DFT results

According to r²SCAN, Ba₃Cd₂Sc₂As₂O₅ in #139 has a shear modulus of 50 GPa and a Young's modulus of 124 GPa. According to r²SCAN, the (01-1) face of SrO₂ in #1 (remark: may be polar) has a surface energy of 0.50 J/m2. According to r2SCAN+rVV10, ordered In₀.₅Ga₁.₅Se₃ in #1 has a density of 5.14 g/cm³, an energy above competing phases of 13 meV/atom and a cohesive energy of 3.48 eV/atom. At the r²SCAN level, Fe8Co2Al9Si in P4/m shows a density of 5.71 g/cm³, an energy above competing phases of 50 meV/atom, a cohesive energy of 4.45 eV/atom and a states at Fermi level of 0.27 per eV per atom.